Within rVV10, Cd substituting for Te (Cd_Te) in hexagonal GaTe (sublattice concentration 1/16) is found to have a ΔE_sub of 1.84 eV. Within r2SCAN-L, Au substituting for Ti in D022 TiAl3 [I4/mmm] (1 in 9) (remark: doubtful: it includes the strain energy of another functional's geometry) is found to have a ΔE_sub of 1.84 eV. Within DFT-LDA, Pd substituting for Te (Pd_Te) (6-fold site) in rhombohedral Te4O9 [R-3, #148] (sublattice concentration 1/8) (remark: doubtful: it includes the strain energy of another functional's geometry) is found to have a ΔE_sub of 5.07 eV. Fe substituting for Ni (Fe_Ni) in monoclinic Ti3Ni2Si4 [C2/m, #12] (sublattice concentration 1/8) was studied in r2SCAN meta-GGA, where its ΔE_sub equals 0.89 eV. Within PET-OMat-S (machine-learned potential), Sb substituting for P (Sb_P) in tetragonal ordered Ga0.2Al0.8P0.8As0.2 [I-4, #82] (sublattice concentration 1/16) is found to have a ΔE_sub of 1.25 eV. B substituting for C (site 2 of 5) in Si8C7Ge [Pmm2] (1 in 14) was studied in DFT (PBEsol), where its ΔE_sub equals 0.34 eV. Hg substituting for Ga (Hg_Ga) in hexagonal SrPtGa [P-6m2, #187] (sublattice concentration 1/8) was studied in DFT (PBEsol) (remark: doubtful), where its ΔE_sub equals 0.48 eV. Within HSE06 hybrid DFT, Cd substituting for Zn in Y5AgZn2 [Fmmm] (1 in 8) is found to have a ΔE_sub of 0.19 eV. Within DFT (PBEsol), W substituting for Ru (W_Ru) in hexagonal Ba3ZrRu2O9 [P6_3/mmc, #194] (sublattice concentration 1/4) is found to have a ΔE_sub of -4.04 eV. In substituting for Sn (In_Sn) (site 2 of 3) in trigonal Sn5Te7 [P-3m1, #164] (sublattice concentration 1/15) was studied in r2SCAN+rVV10, where its ΔE_sub equals -0.36 eV. Within r2SCAN meta-GGA, Cl substituting for Te (Cl_Te) (site 3 of 8) in trigonal ordered Cd0.875Zn0.125Te [P3m1, #156] (sublattice concentration 1/24) is found to have a ΔE_sub of 0.44 eV. Within SCAN+rVV10, W substituting for Ta (W_Ta) (4-fold site) in orthorhombic ordered Ta5Ge2.5Si0.5 [F222, #22] (sublattice concentration 1/20) (remark: doubtful: it includes the strain energy of another functional's geometry) is found to have a ΔE_sub of 0.98 eV. Cd substituting for In (Cd_In) (site 2 of 4) in monoclinic ordered In0.5Al0.5P0.375As0.625 [Cm, #8] (sublattice concentration 1/8) was studied in r2SCAN meta-GGA, where its ΔE_sub equals 0.93 eV. Within HSE06 hybrid DFT, Mn substituting for As (Mn_As) (4-fold site) in orthorhombic Cd2GeAs4 [Pnma, #62] (sublattice concentration 1/16) (remark: doubtful: it includes the strain energy of another functional's geometry) is found to have a ΔE_sub of 2.21 eV. Within DFT-LDA, Ta substituting for Nb (Ta_Nb) in rhombohedral CsNbCl6 [R-3m, #166] (sublattice concentration 1/4) (remark: doubtful: it includes the strain energy of another functional's geometry) is found to have a ΔE_sub of -0.70 eV. Si substituting for P (site 3 of 3) in B5P3AsSb [R3m] (1 in 12) was studied in optB88-vdW (remark: doubtful: it includes the strain energy of another functional's geometry), where its ΔE_sub equals 1.11 eV.